Calculated properties

## Ta monomer on Fe(100)
RPBE results
closest Fe separation at the diffusion saddle point (lowest-barrier hop): 2.22 angstrom
transition-state height above the clean surface's topmost atom, for the lowest-barrier hop: 1.10 angstrom
Bader charge at the transition state of the lowest-barrier hop: 0.41 e
abs(μ_spin) on the adatom (Hirshfeld, easiest-hop saddle): 0.94 μ_B